Simulation summary

compound, theory, equilibrium interfacial distance d_0 [Å]
Ni (111) in contact with B-terminated W₂B (001), r2SCAN+rVV10, 1.43